When Sn (elemental tin) (P6̄2m, no. 189) is calculated with r2SCAN, the D(E) averaged from about 0.2 eV below to about 0.2 eV above E_F is 0.559 states/eV per atom.

When Pd5SiAs (P4/mmm) is calculated with PBEsol, the C33 is 234.4 GPa, the C44 is 64.48 GPa, the polycrystalline Poisson's ratio ν (Hill average) is 0.372, the polycrystalline longitudinal sound velocity is 5.031 km/s, the S-wave velocity of the polycrystalline material is 2.271 km/s and the elastic Debye temperature θ_D is 309.9 K.

When ordered In₀.₅Ga₀.₅P₀.₅Sb₀.₅ (Pmm2, no. 25) (under uniaxial strain of -1.5% in the [100] direction) is calculated with PBEsol+D3(BJ), the volume per atom is 26 Å^3/atom.

When Sr₂NbO₄ (I4/mmm, no. 139) is calculated with HISS, the D(E) averaged from about 0.2 eV below to about 0.2 eV above E_F is 0.264 states/eV per atom.

We ran optB86b-vdW on NO₂ (nitrogen(IV) oxide) (P1̄, no. 2) (at a pressure of 8 GPa) and found that its computed direct band gap is 1.851 eV.

When TiHfNbIr (F4̄3m, no. 216) is calculated with r2SCAN, the D(E) averaged from about 0.2 eV below to about 0.2 eV above E_F is 1.066 states/eV per atom, the mean Fermi speed is 3.763 10⁵ m/s, the orientationally averaged unscreened plasma frequency is 5.642 eV and the ⟨ρλ⟩ (orientational average) is 7.648 10⁻¹⁶ Ω m².

We ran SevenNet-l3i5 (machine-learned potential) on YScZr (I4mm, no. 107) and found that its volume per atom is 26 Å^3/atom.

When ordered KTe₀.₅S₁.₅ (Cc, no. 9) (in the Ag₂TeS₃ lattice) is calculated with rev-vdW-DF2, the computed direct band gap is 1.522 eV.

When ordered Ge₀.₅Si₃.₅C (R3m, no. 160) is calculated with HSE03, the computed band-gap energy is 0.0 eV.

When La₂Rh₃Al (R3̄m, no. 166) is calculated with r2SCAN, the ρ is 8.857 g/cm3, the ⟨d_NN⟩ is 2.679 Å, the unit-cell edge length a is 5.815 Å, the c is 11.78 Å and the mean distance between the lanthanum site and the 16 closest atoms is 3.260 Å.

When BaCd2O3 (P-3m1) (on the lattice of SrCd2O3) is calculated with HSE06, the computed direct band gap is 2.431 eV.

We ran LMBJ on ordered RbI₀.₅Cl₀.₅ (Amm2, no. 38) and found that its computed band-gap energy is 6.5 eV.